First-principles data

DFT (r2SCAN) predicts that Zr4Ti4Cu3Ag (I4mm, no. 107) (remark: doubtful: the cell and its end members may not have kept one structure) has an E_mix (ref. ZrTiAg and ZrTiCu, both P4/nmm) of 11.19 meV/atom.